Simulation summary

Task: estimate the DFT (r2SCAN) result for Zr$_{2}$IrIn in #123.
Answer: free-carrier plasma energy without interband screening 3.55 eV, minimum unscreened ħω_p over polarizations 2.29 eV, lowest plasmon energy 13.70 eV, absorptance averaged over the solar spectrum in the opaque limit 45 %, luminous transmittance of a 10 nm thick film 22 % and hyperbolic bandwidth 0.00 eV

Q: What does DFT (r2SCAN) give for Y$_{2}$Pd$_{3}$Ga$_{5}$ in #72?
A: The free-carrier plasma energy without interband screening is 2.92 eV, the minimum unscreened ħω_p over polarizations is 2.59 eV, the lowest plasmon energy is 13.72 eV, the plasmonic figure of merit −ε′/ε″ at 633 nm is 0.29, the absorptance averaged over the solar spectrum in the opaque limit is 42 % and the luminous transmittance of a 10 nm thick film is 33 %.